Computed values

ordered Cs<sub>2</sub>SnBr<sub>0.5</sub>Cl<sub>1.5</sub>I<sub>2</sub> [C2/m] by PET-OMAD-S+D3(BJ) (machine-learned potential) → energy of formation -1.59 eV/atom
molybdenum disilicide [Pnma] by PET-OMAD-S (machine-learned potential) → energy of formation -0.56 eV/atom; vs measured: MoSi2 (I4/mmm): formation enthalpy -31.48 kcal/mol (298 K)